Simulation summary

At the DD-PBE0 on HSE06 geometries level, the In–N complex (In_{Hf}–N_{O}) in monoclinic hafnium oxide (charge +3, spin 1/2, on the O site with 3 Hf at a mean 2.08 Å, about C1 symmetry, nucleus: Hf with 6 O at 2.06 to 2.16 Å and 1 N at 2.43 Å, 2.43 Å from the atom with the most spin) (remark: the isotropic part lacks core polarization) shows an isotropic component of the ¹⁷⁷Hf hyperfine tensor of -8.24 MHz and an axial part (A∥ − A_iso)/2 of the ¹⁷⁷Hf hyperfine tensor of -0.77 MHz.